Simulation summary

crystal & space group & system & theory & result \\
\hline
Rh$_4$Mg$_2$Ge$_2$H & C2/m, monoclinic & treated as non-magnetic & DFT-r2SCAN & D$_{calc}$ 8.66 g/cc; cohesive energy (E$_{coh}$) 4.41 eV/atom; DOS(E$_F$) 0.283 per eV per atom \\
Rb$_2$B$_9$C$_2$N$_7$ & Amm2, orthorhombic & - & DFT-r2SCAN & D$_{calc}$ 2.25 g/cc; energy relative to competing phases -72 meV atom⁻¹; cohesive energy (E$_{coh}$) 6.36 eV/atom \\
Pd$_3$CsTe$_2$ & P$\bar{3}$m1, trigonal & - & r2SCAN+rVV10 & D$_{calc}$ 7.66 g/cc; cohesive energy (E$_{coh}$) 3.70 eV/atom; DOS(E$_F$) 0.465 per eV per atom \\
antiperovskite PbSc$_3$B & - & - & r2SCAN+rVV10 & D$_{calc}$ 5.80 g/cc; energy relative to competing phases -32 meV atom⁻¹; cohesive energy (E$_{coh}$) 5.04 eV/atom; DOS(E$_F$) 0.22 per eV per atom \\
Pt$_3$LaS$_4$ & Pm$\bar{3}$n, cubic & - & r2SCAN+rVV10 & D$_{calc}$ 9.39 g/cc; energy relative to competing phases 36 meV atom⁻¹; cohesive energy (E$_{coh}$) 5.44 eV/atom; DOS(E$_F$) 0.46 per eV per atom \\
Pm2SnI2 & R-3m & - & optB86b-vdW & D$_{calc}$ 6.05 g/cc; energy relative to competing phases -21 meV atom⁻¹; DOS(E$_F$) 0.23 per eV per atom \\
Sn2WO5 & C2/m & - & r2SCAN+rVV10 & D$_{calc}$ 6.47 g/cc; energy relative to competing phases 96 meV atom⁻¹; cohesive energy (E$_{coh}$) 5.52 eV/atom \\
orthorhombic CaYGe3 & Immm, no. 71 & - & DFT-r2SCAN & D$_{calc}$ 5.10 g/cc; cohesive energy (E$_{coh}$) 4.24 eV/atom; DOS(E$_F$) 0.342 per eV per atom \\
CaPtSi3 & I4mm & - & DFT-r2SCAN & D$_{calc}$ 6.04 g/cc; energy relative to competing phases 13 meV atom⁻¹; cohesive energy (E$_{coh}$) 5.03 eV/atom; DOS(E$_F$) 0.28 per eV per atom \\
RaThN2 & R-3m & - & DFT-r2SCAN & D$_{calc}$ 9.74 g/cc; cohesive energy (E$_{coh}$) 5.50 eV/atom \\
Ir$_2$Ba & Fd$\bar{3}$m, cubic & - & DFT-PBE & D$_{calc}$ 14.01 g/cc; energy relative to competing phases -26 meV atom⁻¹; cohesive energy (E$_{coh}$) 5.58 eV/atom; DOS(E$_F$) 1.39 per eV per atom \\
NaInSe2 & R-3m & - & DFT-r2SCAN & D$_{calc}$ 5.10 g/cc; energy relative to competing phases -45 meV atom⁻¹; cohesive energy (E$_{coh}$) 3.14 eV/atom \\
O3-NaCoO2 & R-3m & - & DFT-r2SCAN & D$_{calc}$ 5.10 g/cc; energy relative to competing phases -52 meV atom⁻¹; cohesive energy (E$_{coh}$) 4.46 eV/atom \\
Y2O2(CO3) & Cmcm & - & DFT-r2SCAN & D$_{calc}$ 4.62 g/cc; energy relative to competing phases 32 meV atom⁻¹; cohesive energy (E$_{coh}$) 6.82 eV/atom \\
NbFeBa$_2$O$_6$ & Fm$\bar{3}$m, cubic & - & DFT-r2SCAN & D$_{calc}$ 6.45 g/cc; energy relative to competing phases -26 meV atom⁻¹; cohesive energy (E$_{coh}$) 6.07 eV/atom \\
BiLiO$_3$ & C2/m, monoclinic & - & r2SCAN+rVV10 & D$_{calc}$ 6.96 g/cc; energy relative to competing phases 37 meV atom⁻¹; cohesive energy (E$_{coh}$) 3.91 eV/atom \\
NpCu2Ge2 & I4/mmm & - & DFT-r2SCAN & D$_{calc}$ 9.85 g/cc; energy relative to competing phases -106 meV atom⁻¹; cohesive energy (E$_{coh}$) 4.43 eV/atom; DOS(E$_F$) 0.26 per eV per atom \\
MgKP & P4/nmm, tetragonal & - & r2SCAN+rVV10 & D$_{calc}$ 2.13 g/cc; cohesive energy (E$_{coh}$) 2.91 eV/atom \\
Hf$_2$LiTe$_3$ & P6$_3$/mmc, hexagonal & - & r2SCAN+rVV10 & D$_{calc}$ 8.73 g/cc; energy relative to competing phases 31 meV atom⁻¹; cohesive energy (E$_{coh}$) 4.68 eV/atom; DOS(E$_F$) 0.39 per eV per atom \\
Nb$_3$Ti$_2$Ge$_3$ & Cmcm, orthorhombic & - & DFT-r2SCAN & D$_{calc}$ 7.55 g/cc; energy relative to competing phases 26 meV atom⁻¹; cohesive energy (E$_{coh}$) 5.65 eV/atom; DOS(E$_F$) 0.73 per eV per atom \\
Na3YSc2O6 & C2/m & - & DFT-r2SCAN & D$_{calc}$ 3.85 g/cc; energy relative to competing phases 18 meV atom⁻¹; cohesive energy (E$_{coh}$) 5.78 eV/atom \\
RhTaTe$_4$ & Pmn2$_1$, orthorhombic & - & r2SCAN+rVV10 & D$_{calc}$ 8.27 g/cc; energy relative to competing phases -20 meV atom⁻¹; cohesive energy (E$_{coh}$) 4.50 eV/atom; DOS(E$_F$) 0.13 per eV per atom \\
Ba$_2$CaO$_6$ & C2/c, monoclinic & - & r2SCAN+rVV10 & D$_{calc}$ 5.05 g/cc; cohesive energy (E$_{coh}$) 4.79 eV/atom \\
CsLaRh4Ge4 & P4/nmm & - & DFT-r2SCAN & D$_{calc}$ 7.34 g/cc; energy relative to competing phases 20 meV atom⁻¹; DOS(E$_F$) 0.34 per eV per atom \\